First-principles data

| Compound | Case | Functional | Remark | Result |
|---|---|---|---|---|
| vacant Ge site near the boundary between SiO2 and a Ge(001) substrate | 4.9 Å on the Ge side of interface 1, site bonded to 4 Ge atoms | HISS | one site in one model; a nearby site is lower; a lower state of another sort isn't counted; not converged with the cell's size; the same calculation in HSE06 missed its lab check | effective electron correlation energy, U_eff, of the defect in charge state -3 0.42 eV |
| O vacancy defect near the interface of an amorphous SiO2 film with a β-Ga2O3(010) substrate | layer: amorphous SiO2, distance from interface 1: 1.5 Å, bonded atoms: 2 Si | hybrid DFT (HSE06) | one site in one model; includes a wider rearrangement of the stack; this method missed its lab check | effective electron correlation energy, U_eff, of the defect in charge state +1 -2.01 eV |
| silicon on the carbon site near the interface of SiO2 with the polar faces of 4H-SiC (model 3) | SiO2 on silicon-face (0001) 4H-SiC, site in the SiC 3.8 Å away from interface 1, with 4 nearest-neighbour Si | TASK | one site in one model; the same calculation in HSE06 missed its lab check | effective electron correlation energy, U_eff, of the defect in charge state +1 0.66 eV |
| interstitial H near the interface of SiO2 on relaxed Si0.5Ge0.5(001) | Si0.5Ge0.5, 0.3 Å from interface 1, bonding to Si: 2 at charge +1, 1 at charge -1 | hybrid DFT (HSE06) | one site in one model; this method missed its lab check | effective electron correlation energy, U_eff, of the defect in charge state 0 -0.40 eV |
| N vacancy near the interface of a SiO2 layer on the polar faces of Al0.25Ga0.75N | 3.9 Å into the Al0.25Ga0.75N from interface 1, the metal face, (0001), of Al0.25Ga0.75N against SiO2, at a site bonded to 2 Al + 2 Ga | HISS | one site in one model; includes a wider rearrangement of the stack; not converged with the cell's size; an unsure charge correction; the same calculation in HSE06 missed its lab check | effective electron correlation energy, U_eff, of the defect in charge state +2 -0.10 eV |
| Fe_Ga defect near the interface between amorphous Al2O3 and the amorphous InGaZnO4 beneath it | layer: amorphous InGaZnO4, distance from interface 2: 0.4 Å, bonded atoms: 5 O | DFT (r2SCAN) | one site in one model | effective electron correlation energy, U_eff, of the defect in charge state 0 1.36 eV |
| interstitially incorporated H close to where the HfO2/SiO2 stack meets a strained Si0.5Ge0.5(001) layer pseudomorphic to Si | 1.3 Å inside the amorphous SiO2 layer from interface 1, the top (001) Si0.5Ge0.5 face, coordinated by 1 Si when q = +1 and by 1 Si when q = -1 | TASK | one site in one model; its rebonding leaves an atom further out short of a bond; not converged with the cell's size; the same calculation in HSE06 missed its lab check | effective electron correlation energy, U_eff, of the defect in charge state 0 -0.38 eV |
| N_O defect near the interface between amorphous HfO2 and the amorphous InGaZn4O7 beneath it | interface 2, depth 1.9 Å into a-InGaZn4O7, CN(Ga) = 1, CN(In) = 1, CN(Zn) = 2 | HISS | one site in one model; a nearby site is lower; a lower state of another sort isn't counted; includes a wider rearrangement of the stack; not converged with the cell's size; the same calculation in HSE06 missed its lab check | effective electron correlation energy, U_eff, of the defect in charge state +4 -0.20 eV; effective electron correlation energy, U_eff, of the defect in charge state +3 1.24 eV |
| V_Si near the interface of HfO2/SiO2 on Si0.75Ge0.25(001) strained to Si | 1.6 Å deep in Si0.75Ge0.25 at the lower interface 4, Si0.75Ge0.25(001)/SiO2, 4 Si neighbours | hybrid DFT (HSE06) | one site in one model; the defect moves or rebonds away from this site; includes a wider rearrangement of the stack; not converged with the cell's size; this method missed its lab check | effective electron correlation energy, U_eff, of the defect in charge state +1 -0.18 eV; effective electron correlation energy, U_eff, of the defect in charge state 0 0.85 eV |
| H interstitial near the Si(001) interface with Si2N2O | on the a-Si2N2O side, 0.1 Å from interface 2, bonds: 1 N at charge +1, 1 Si at charge -1 | hybrid DFT (HSE06) | one site in one model; its depth differs with its charge; this method missed its lab check | effective electron correlation energy, U_eff, of the defect in charge state 0 -1.01 eV |
| extra hydrogen atom in an interstitial position near the boundary between Al2O3 (amorphous) and WSe2 (monolayer) | interface 2, 0.4 Å deep in monolayer WSe2, binds 1 O when in charge state +1 and 1 Al when in charge state -1 | HSE06+D3(BJ) | one site in one model; includes a wider rearrangement of the stack; not converged with the cell's size; its depth differs with its charge; this method missed its lab check | effective electron correlation energy, U_eff, of the defect in charge state 0 -2.24 eV |
| an interstitial O2 molecule in amorphous Ga-Zn oxide (Ga:Zn = 5:1) | at a site beside a void where it rests at charge 0 as a triplet O2 molecule, with O bonded to no metal, and O bonded to no metal | DFT (r2SCAN) | a learned potential made the glass; not checked against measurements, and a related check on crystals missed; one site in one model | defect correlation energy U_eff 0.29 eV |
| O vacancy close to the Ge(001)/GeO2 interface | layer: amorphous GeO2, distance from interface 1: 4.8 Å, bonded atoms: 2 Ge | hybrid DFT (HSE06) | one site in one model; not converged with the cell's size; this method missed its lab check | effective electron correlation energy, U_eff, of the defect in charge state +1 0.93 eV |
| As vacancy near the pseudomorphic Al0.25Ga0.75As/GaAs(001) interface | 3.5 Å deep in GaAs, measured from interface 1, 4-fold coordinated by Ga | HISS | one site in one model; the defect moves or rebonds away from this site; not converged with the cell's size; the same calculation in HSE06 missed its lab check | effective electron correlation energy, U_eff, of the defect in charge state -1 0.34 eV; effective electron correlation energy, U_eff, of the defect in charge state -2 -0.45 eV |
| vacant Si site near the boundary between Si3N4 and a Si(111) substrate | 4.6 Å on the Si side of interface 1, site bonded to 4 Si atoms | hybrid DFT (HSE06) | one site in one model; a nearby site is lower; a lower state of another sort isn't counted; not converged with the cell's size; this method missed its lab check | effective electron correlation energy, U_eff, of the defect in charge state -1 0.50 eV |
| Ga vacancy (V_Ga) near the heterojunction of pseudomorphic Al0.25Ga0.75N with GaN(0001) | d = 6.2 Å from interface 1 into GaN, (0001) Ga-face of GaN abutting Al0.25Ga0.75N, NN: 4 N | HISS | one site in one model; a broken-symmetry spin state; the same calculation in HSE06 missed its lab check | effective electron correlation energy, U_eff, of the defect in charge state 0 0.39 eV |
| single O vacancy near where HfO2 meets the In-terminated (001) face of InP | 0.3 Å into the amorphous HfO2 from interface 1, the upper cation-terminated (001) face of InP against HfO2, at a site bonded to 1 Hf + 2 In | DFT (r2SCAN) | one site in one model; includes a wider rearrangement of the stack; not converged with the cell's size; a lower structure may be missing; the same calculation in HSE06 missed its lab check | effective electron correlation energy, U_eff, of the defect in charge state +1 -1.01 eV |
| an interstitial O2 molecule in amorphous In-Ga-Zn oxide (In:Ga:Zn = 2:1:2) | mean over sites beside voids | hybrid DFT (HSE06) | a learned potential made the glass; not checked against measurements, and a related check on crystals missed | defect correlation energy U_eff 0.13 eV |
| an As vacancy near the interface of Al2O3 on In0.5Ga0.5As(110) | 3.1 Å into the In0.5Ga0.5As from interface 1, the upper (110) face of In0.5Ga0.5As against Al2O3, at a site bonded to 2 Ga + 2 In | TASK | one site in one model; includes a wider rearrangement of the stack; not converged with the cell's size; the same calculation in HSE06 missed its lab check | effective electron correlation energy, U_eff, of the defect in charge state +1 1.19 eV; effective electron correlation energy, U_eff, of the defect in charge state 0 0.11 eV; effective electron correlation energy, U_eff, of the defect in charge state -1 0.56 eV; effective electron correlation energy, U_eff, of the defect in charge state -2 0.09 eV |
| self-trapped holes (a peroxide at charge +2) in amorphous In-Zn oxide (In:Zn = 5:1) | on atoms near (within a few Å of) an O site of the highest valence state, which started with In bonds of 2.16, 2.16, 2.25 and 2.49 Å | DFT (r2SCAN) | a learned potential made the glass; not checked against measurements, and a related check on crystals missed; a single hole may be bound too weakly; one site in one model; the holes would rather be in the valence band | defect correlation energy U_eff -0.13 eV |
| Si_Hf defect near the interface between amorphous HfO2 and the amorphous In3GaZn2O8 beneath it | layer: amorphous HfO2, distance from interface 1: 2.5 Å, bonded atoms: 8 O | TASK | one site in one model; involves a charge at which the stack's own anions bond to each other; not converged with the cell's size; the same calculation in HSE06 missed its lab check | effective electron correlation energy, U_eff, of the defect in charge state +3 0.49 eV; effective electron correlation energy, U_eff, of the defect in charge state +2 0.34 eV; effective electron correlation energy, U_eff, of the defect in charge state +1 -0.12 eV |
| interstitial O near the a-Al2O3/a-In3GaZn2O8 interface | in a-In3GaZn2O8, 2.8 Å from interface 1, bonded to 1 In, 1 O and 1 Zn for q = +2, to 1 Al, 2 In and 1 Zn for q = -2 | TASK | one site in one model; not converged with the cell's size; the same calculation in HSE06 missed its lab check | effective electron correlation energy, U_eff, of the defect in charge state +1 1.80 eV |
| a Si vacancy near the interface of HfO2/SiO2 on Si(001) | 4.4 Å into the Si from interface 1, the upper (001) face of Si against SiO2, at a site bonded to 4 Si | HISS | one site in one model; a nearby site is lower; a lower state of another sort isn't counted; a broken-symmetry spin state; the same calculation in HSE06 missed its lab check | effective electron correlation energy, U_eff, of the defect in charge state 0 0.77 eV |
| interstitial O near the a-Al2O3/a-SiO2 interface | site in a-Al2O3 at 0.9 Å from interface no. 2, coordinated by 4 Al in the +2 state and by 4 Al in the -2 state | HISS | one site in one model; the defect moves or rebonds away from this site; not converged with the cell's size; an unsure charge correction; the same calculation in HSE06 missed its lab check | effective electron correlation energy, U_eff, of the defect in charge state +1 -0.57 eV |
| silicon vacancy near the interface of pseudomorphic silicon on Si0.75Ge0.25(001) | 2.1 Å deep in Si0.75Ge0.25, measured from interface 1, 4-fold coordinated by Si | DFT (r2SCAN) | one site in one model; a nearby site is lower; a lower state of another sort isn't counted; the same calculation in HSE06 missed its lab check | effective electron correlation energy, U_eff, of the defect in charge state +1 0.15 eV; effective electron correlation energy, U_eff, of the defect in charge state 0 0.37 eV; effective electron correlation energy, U_eff, of the defect in charge state -1 0.10 eV |
| interstitial O near the interface of amorphous ZrO2 on amorphous Al2O3 | 5.5 Å into the amorphous Al2O3 from interface 1, bonded to 2 Al + 1 O at charge 0, bonded to 4 Al at charge -2 | HISS | one site in one model; includes a wider rearrangement of the stack; not converged with the cell's size; the same calculation in HSE06 missed its lab check | effective electron correlation energy, U_eff, of the defect in charge state -1 -0.15 eV |
| nitrogen vacancy near the Al2O3/Al0.25Ga0.75N(0001) interface | 0.9 Å into Al0.25Ga0.75N from interface 2, N-face Al0.25Ga0.75N (000-1) / Al2O3, mixed 1 Al, 3 Ga coordination | TASK | one site in one model; the defect moves or rebonds away from this site; includes a wider rearrangement of the stack; not converged with the cell's size; the same calculation in HSE06 missed its lab check | effective electron correlation energy, U_eff, of the defect in charge state +2 -0.08 eV |
| an O vacancy near the interface of amorphous Y2O3 on amorphous SiO2 | 3.7 Å into the amorphous Y2O3 from interface 1, at a site bonded to 3 Y | hybrid DFT (HSE06) | one site in one model; a lower structure may be missing; this method missed its lab check | effective electron correlation energy, U_eff, of the defect in charge state +1 0.29 eV |
| interstitial H near the interface of amorphous Al2O3 on monolayer MoS2 | 5.7 Å into the amorphous Al2O3 from interface 2, bonded to 1 O at charge +1, bonded to 2 Al at charge -1 | TASK | one site in one model; its depth differs with its charge; the same calculation in HSE06 missed its lab check | effective electron correlation energy, U_eff, of the defect in charge state 0 -4.39 eV |
| interstitial O near the SiO2/Si0.75Ge0.25(001) interface, with Si0.75Ge0.25 strained to match Si | Si0.75Ge0.25, 0.8 Å from interface 2, bonding to Si: 2 at charge 0, 2 at charge -2 | TASK | one site in one model; its rebonding leaves an atom further out short of a bond; the same calculation in HSE06 missed its lab check | effective electron correlation energy, U_eff, of the defect in charge state -1 -4.35 eV |
| interstitial H near the interface of Hf0.5Zr0.5O2/SiO2 on Si(001) | 0.6 Å into the amorphous SiO2 from interface 2, the first interface of SiO2 with Hf0.5Zr0.5O2, bonded to 1 O at charge +1, bonded to 1 Hf at charge -1 | HISS | one site in one model; the H stays a proton, with its electrons on the stack's own atoms; its depth differs with its charge; the same calculation in HSE06 missed its lab check | effective electron correlation energy, U_eff, of the defect in charge state 0 -1.71 eV |
| Ga vacancy near the SiO2/GaN interface, polar faces | 0.6 Å into GaN from interface 1, Ga-face GaN (0001) / SiO2, mixed 3 N, 1 O coordination | TASK | one site in one model; includes a wider rearrangement of the stack; the carrier is trapped on other atoms nearby; not converged with the cell's size; the same calculation in HSE06 missed its lab check | effective electron correlation energy, U_eff, of the defect in charge state +3 1.63 eV; effective electron correlation energy, U_eff, of the defect in charge state +2 -0.95 eV |